First-principles data

Within DFT (r2SCAN), SiC (P-6m2) (remark: doubtful: it includes the strain energy of another functional's geometry) is found to have a total energy with respect to the Cm structure of 593.7 meV per atom. wurtzite SiGe (P63mc) was studied in AM05, where its total energy with respect to the Cm structure equals 19.01 meV per atom.